Calculations on As2Se2S [C2/m] with r2SCAN+rVV10 yield a shortest As–S distance of 2.31 Å and a shortest As–Se distance of 2.44 Å.
With r2SCAN+rVV10, we obtain for ZnIrCa2 [R3m] a shortest Ir–Zn distance of 2.46 Å, a shortest Ca–Ir distance of 3.04 Å and a shortest Ca–Zn distance of 3.04 Å.
Calculations on VMn3Te8 [R-3m] with r2SCAN+rVV10 yield a shortest Mn–Te distance of 2.70 Å and a shortest V–Te distance of 2.71 Å.
Calculations on ScHBrCl [P63mc] with r2SCAN+rVV10 yield a shortest Sc–H distance of 2.04 Å, a shortest Sc–Cl distance of 2.64 Å and a shortest H–Br distance of 2.74 Å.
Calculations on Ti4SiC2 [Cmcm] with r2SCAN yield a shortest Ti–C distance of 2.11 Å and a shortest Ti–Si distance of 2.52 Å.
Calculations on Ba3IrC3N3 [P63/m] with r2SCAN yield a shortest C–N distance of 1.23 Å, a shortest Ir–C distance of 1.89 Å and a shortest Ba–N distance of 2.75 Å.
With r2SCAN+rVV10, we obtain for V2PtSe6 [C2/m] a shortest V–Se distance of 2.44 Å and a shortest Pt–Se distance of 2.50 Å.
Calculations on VPbSbO6 [P312] with r2SCAN yield a shortest V–O distance of 1.88 Å, a shortest Sb–O distance of 1.98 Å and a shortest Pb–O distance of 2.55 Å.
Calculations on AlPdCaBa [R3m] with r2SCAN+rVV10 yield a shortest Pd–Al distance of 2.50 Å, a shortest Ca–Pd distance of 3.13 Å and a shortest Ba–Al distance of 3.47 Å.
With r2SCAN+rVV10, we obtain for Ca(H2SO4)2(HSO4)2 [P-1] a shortest H–O distance of 1.00 Å, a shortest S–O distance of 1.44 Å and a shortest Ca–O distance of 2.30 Å.
Calculations on Ti5La4Si4O22 [C2/m] with r2SCAN+U yield a shortest Si–O distance of 1.59 Å, a shortest Ti–O distance of 1.96 Å and a shortest La–O distance of 2.46 Å.
Calculations on Mn2ZnSe4 [Fd-3m] with r2SCAN yield a shortest Zn–Se distance of 2.45 Å and a shortest Mn–Se distance of 2.58 Å.
Calculations on hexagonal NiAgO2 [P63/mmc] with r2SCAN yield a shortest Ni–O distance of 1.95 Å and a shortest Ag–O distance of 2.08 Å.
Calculations on V3Ga2O8 [Cmce] with r2SCAN yield a shortest Ga–O distance of 1.83 Å and a shortest V–O distance of 1.93 Å.
With r2SCAN, we obtain for NbTiC2 [P4/mmm] a shortest Nb–C distance of 2.20 Å and a shortest Ti–C distance of 2.20 Å.
With r2SCAN, we obtain for CaNb2O11P2 [C2/c] a shortest P–O distance of 1.51 Å, a shortest Nb–O distance of 1.87 Å and a shortest Ca–O distance of 2.34 Å.